Simulation summary

compound	symmetry	system	method	result
ordered Mg0.2Hg0.8S	I-4m2, no. 119	-	the study of doping limits (r2SCAN+rVV10, against HSE06's band edges)	n-type Fermi-level pinning position below the conduction band edge -0.61 eV; p-type pinning energy relative to the VBM 0.14 eV; higher of the two doping limits, each measured into the gap from its band edge 0.14 eV
Ca3Mg8Rh3Ru	I4/mmm, no. 139	-	DFT (r2SCAN)	cell volume per atom 19.8 Å3/atom
NaNiGa2Ge	I4mm	(001) surface, no spin	DFT (r2SCAN)	γ_surf 0.87 J/m^2
Ta2NbW4Re2	I4/mmm	(001) surface	DFT (r2SCAN)	workfunction 2.67 eV